[HSE06 on r²SCAN geometries (VASP)] GaAs (F4̄3m, cubic), Y substituting for Ga at an intrinsic stacking fault (ISF) on (111), charge 0, relative to its site in the bulk (remark: not checked against measurements): E_seg (hexagonal stacking, 0.4 Å from the fault midplane toward the cation face) = -0.180 eV, segregation energy E_seg (negative if favourable) in locally hexagonal stacking, 2.9 Å from the fault centre on the anion-face side = -0.074 eV
[HSE06 on r²SCAN geometries (VASP)] Si (Fd3̄m, cubic), In substituting for Si at the (111) coherent twin boundary, charge -1, relative to its site in the bulk (remark: not checked against measurements): site energy at 1.2 Å from the fault center (hexagonal stacking) = -0.069 eV, E_seg (cubic stacking, 2.0 Å from the fault midplane) = -0.029 eV
[HSE06 on r²SCAN geometries (VASP)] GaP (F4̄3m, cubic), Y substituting for Ga at the (111) coherent twin boundary, a rotation twin, charge 0, relative to its site in the bulk (remark: not checked against measurements): segregation energy E_seg (negative if favourable) in locally hexagonal stacking, 1.2 Å from the fault centre on the anion-face side = -0.057 eV, E_seg (cubic stacking, 2.0 Å from the fault midplane toward the cation face) = -0.116 eV
[HSE06 on r²SCAN geometries (VASP)] Ge (Fd3̄m, cubic), Pb substituting for Ge at the (111) coherent twin boundary, charge 0, relative to its site in the bulk (remark: not checked against measurements): site energy at 1.2 Å from the fault center (hexagonal stacking) = -0.043 eV, E_seg (cubic stacking, 2.1 Å from the fault midplane) = -0.007 eV
[r²SCAN (VASP)] SiC (P6₃mc, hexagonal), S substituting for Si at the (0001) single Shockley-type stacking fault, (3,1) in Zhdanov notation,, 4H polytype, Zhdanov numbers counted towards the Si face, charge 0, relative to its cubic site in the bulk (remark: not checked against measurements; a lower structure may be missing): site energy E_site in cubic (ABC) stacking at a distance of 0.9 Å from the central plane of the fault in the anion-face direction = -0.087 eV, E_seg (hexagonal stacking, 1.6 Å from the fault midplane toward the cation face) = -0.002 eV, site energy E_site in cubic (ABC) stacking at a distance of 3.5 Å from the central plane of the fault in the anion-face direction = -0.028 eV, E_seg (hexagonal stacking, 4.1 Å from the fault midplane toward the cation face) = -0.045 eV, E_seg (hexagonal stacking, 14.2 Å from the fault midplane toward the cation face) = 0.022 eV